Simulation summary

The band of the O-C stretch of CH3 bonded to O (mixed with the antisymmetric Si-O stretch of O bonded to two Si; the lower in wavenumber of 2 such; one mode per cell) at the reacting site after the step O-H* + SiPh(OMe)3 → O-SiPh(OMe)2* + MeOH on amorphous SiO2 with 4.1 OH per nm² (1.5 nm² cell) was studied in rev-vdW-DF2 (remark: one small patch, and a learned potential made the glass; the product may have lower forms), where its ⟨d⟩ of the stretching bonds equals 1.448 Å.

The band of the symmetric N-H stretch of weakly hydrogen-bonded NH2 bonded to Si (one mode per cell) at the reacting site after the step N-H* + SiMe3(NMe2) → N-SiMe3* + HNMe2 on Si(100)-(2×1), with one NH2 and one H on each dimer, and every NH2 on the same side of the row (1.2 nm² cell) was studied in rev-vdW-DF2 (remark: the product may have lower forms), where its ⟨d⟩ of the stretching bonds equals 1.023 Å.

Within PBEsol, the band of the symmetric N-H stretch of hydrogen-bonded NH2 bonded to Si (mixed with the antisymmetric N-H stretch of weakly hydrogen-bonded NH2 bonded to Si; one mode per cell) on a-Si₃N₄ surface (4.3 NH₂ nm⁻², 4.3 NH nm⁻²) (cell area 1.2 nm²) (remark: one small patch, and a learned potential made the glass) is found to have a ⟨d⟩ of the stretching bonds of 1.021 Å.